Computed values

free-standing (-111) slab of monoclinic (P21/c) Hf0.5Zr0.5O2 with 6 cation layers, Hf and Zr in alternate planes, with 2 H2O taken up on each face, doped with 1 Si for Hf per 44 Å² cell, dopants in the middle layers | r²SCAN+rVV10 (remark: not checked against measurements; sensitive to the arrangement of H) | layer-resolved mean bond-vector change on doping, cation layer 1 from the higher-E_vac face of the pristine film: 0.06 Å | layer-resolved mean bond-vector change on doping, cation layer 2 from the higher-E_vac face of the pristine film: 0.13 Å | layer-resolved mean bond-vector change on doping, cation layer 3 from the higher-E_vac face of the pristine film: 0.42 Å | layer-resolved mean bond-vector change on doping, cation layer 4 from the higher-E_vac face of the pristine film: 0.16 Å | layer-resolved mean bond-vector change on doping, cation layer 5 from the higher-E_vac face of the pristine film: 0.06 Å | layer-resolved mean bond-vector change on doping, cation layer 6 from the higher-E_vac face of the pristine film: 0.04 Å
wurtzite ZnO (10-10) slab model (space group P63mc, 6 cation layers, no substrate), bare 2×1 supercell of 34 Å² with 1 Be substituting for Zn, dopants in cation layer 2 from the surface | r²SCAN+rVV10 (remark: not checked against measurements) | mean change on doping in the bond vectors of cation layer 1, counted from the face near the dopants: 0.12 Å | mean change on doping in the bond vectors of cation layer 2, counted from the face near the dopants: 0.20 Å | mean change on doping in the bond vectors of cation layer 3, counted from the face near the dopants: 0.06 Å | mean change on doping in the bond vectors of cation layer 4, counted from the face near the dopants: 0.03 Å | mean change on doping in the bond vectors of cation layer 5, counted from the face near the dopants: 0.01 Å | mean change on doping in the bond vectors of cation layer 6, counted from the face near the dopants: 0.01 Å
unsupported (001) nanosheet comprising 6 cationic layers of orthorhombic Pca21-ZrO2, polar axis c, 1×2 cell, with 2 × (OH⁻ added on the positive face and H⁺ added on the negative face), doped with 1 N for O and 1 F for O per 53 Å² cell, dopants in the middle layers | r²SCAN+rVV10 (remark: not checked against measurements) | average bond-vector change from doping in cation layer 1, counting from the positively polarized face: 0.04 Å | average bond-vector change from doping in cation layer 2, counting from the positively polarized face: 0.07 Å | average bond-vector change from doping in cation layer 3, counting from the positively polarized face: 0.12 Å | average bond-vector change from doping in cation layer 4, counting from the positively polarized face: 0.05 Å | average bond-vector change from doping in cation layer 5, counting from the positively polarized face: 0.02 Å | average bond-vector change from doping in cation layer 6, counting from the positively polarized face: 0.01 Å
unsupported (001) nanosheet comprising 6 cationic layers of orthorhombic Pca21-HfO2, polarization along the c axis, 1×2 cell, 2 added OH⁻ ions on the positive face and 2 added H⁺ ions on the negative face, 1 La_Hf with 1 F_O in the 52 Å² cell, dopants in the middle layers | r²SCAN+rVV10 (remark: not checked against measurements) | average bond-vector change from doping in cation layer 1, counting from the positively polarized face: 0.01 Å | average bond-vector change from doping in cation layer 2, counting from the positively polarized face: 0.02 Å | average bond-vector change from doping in cation layer 3, counting from the positively polarized face: 0.06 Å | average bond-vector change from doping in cation layer 4, counting from the positively polarized face: 0.26 Å | average bond-vector change from doping in cation layer 5, counting from the positively polarized face: 0.53 Å | average bond-vector change from doping in cation layer 6, counting from the positively polarized face: 0.59 Å
freestanding rutile-type TiO2 (P42/mnm) nanosheet with (110) faces and a thickness of 6 cation layers, 2×1 cell, bare, doped with 1 N for O and 1 F for O per 38 Å² cell, dopants in the middle layers | r²SCAN+rVV10 (remark: not checked against measurements) | layer-resolved mean bond-vector change on doping, cation layer 1 from either surface, face-averaged: 0.01 Å | layer-resolved mean bond-vector change on doping, cation layer 2 from either surface, face-averaged: 0.02 Å | layer-resolved mean bond-vector change on doping, cation layer 3 from either surface, face-averaged: 0.07 Å